Simulation summary

compound, system, theory, remark, result
α-SiO2 (cristobalite) (101) functionalized with 4.9 NH2 groups per nm², "etch step (*O)SiF3 + HF(g) + HF(g) → *OH + HF(g) + SiF4(g) (HF breaking the last Si-O back bond, with a second HF as the proton's relay; once the site has reacted with 2 HF), 1.63 nm² cell", rev-vdW-DF2//r²SCAN+rVV10, "not checked against measurements; a proton is already shared or passed in the adsorbed state; other bonds change too; the surface is metastable, as it has a lower form", total binding energy of the two coadsorbed reactants relative to the free molecules and surface (negative if bound) -1.57 eV
(0001) face of beta-Si3N4 carrying 6.0 NH2 and 6.0 NH groups per square nanometer, "etch step (*N)2(*NH)SiBr + HF(g) + H2O(g) → (*N)2(*NH)SiF + HBr(g) + H2O(g) (HF replacing Br, with H2O as the proton's relay), 1.50 nm² cell", HSE06-D3(BJ)//r²SCAN+rVV10 with a ωB97M-V cluster correction, not checked against measurements; a proton is already shared or passed in the adsorbed state, total binding energy of the two coadsorbed reactants relative to the free molecules and surface (negative if bound) -1.25 eV
Ge(110):H (1 H per top Ge), "etch step (*Ge)(*GeH)Ge(OH)2 + H2O(g) + H2O(g) → (*GeH)Ge(OH)3 + *GeH + H2O(g) (H2O breaking the Ge-Ge back bond, with a second H2O as the proton's relay; once the site has reacted with 1 H2O), 1.36 nm² cell", r²SCAN+rVV10, not checked against measurements, total binding energy of the two coadsorbed reactants relative to the free molecules and surface (negative if bound) -1.05 eV; reaction energy from separated reactants to separated products -0.41 eV; final-state energy relative to the separated reactants (products still adsorbed) -0.68 eV; energy required to desorb the volatile reaction product 0.27 eV